Simulation summary

Task: estimate the rSCAN result for HfZr3O8 (Amm2) (-1% biaxial strain in the (010) plane).
Answer: effective mass of electrons 0.86 m₀

Task: estimate the PBE result for trigonal ZnCd3S4 (P3m1, trigonal) ((0001)-plane biaxial strain: -1.2%).
Answer: effective mass of electrons 0.13 m₀

Task: estimate the WC result for orthorhombic silver copper sulfide (Pnma, orthorhombic) ([010] axis strained uniaxially by +1.5%) (remark: doubtful).
Answer: effective mass of electrons 0.49 m₀

Q: What does PBEsol give for Cd3MgSn2O8 (Pm) (+2% biaxial strain in the (100) plane, other dimensions held)?
A: The effective mass of electrons is 0.16 m₀.

Task: estimate the PBEsol result for orthorhombic germanium difluoride (Pnma, orthorhombic).
Answer: effective mass of electrons 0.96 m₀

Q: What does PBE give for NaLiO (P63/mmc)?
A: The effective mass of electrons is 0.40 m₀.

Task: estimate the PBE result for MgZn2Se3 (P3m1).
Answer: effective mass of electrons 0.12 m₀

Q: What does PBEsol give for monoclinic Al2Ga2SiO8 (Cm, monoclinic)?
A: The effective mass of electrons is 0.36 m₀.

Q: What does r2SCAN give for NaTaN2 (R-3m)?
A: The effective mass of electrons is 0.38 m₀.

Task: estimate the PBEsol result for orthorhombic Sn2Cs2Cl3Br3 (Pmm2, orthorhombic) ((001) plane strained biaxially by +2.4%, remaining dimensions unchanged).
Answer: effective mass of electrons 0.19 m₀

Task: estimate the PBE result for CdHgZn2S4 (P3m1) (at 2 GPa).
Answer: effective mass of electrons 0.11 m₀

Task: estimate the rSCAN result for CrSi2 (P6422) (-2.4% uniaxial strain along [0001]).
Answer: effective mass of electrons 0.91 m₀
When unstrained CrSi2 (C40, P6222) is measured, the electron mass is 20.2 m_e (density-of-states).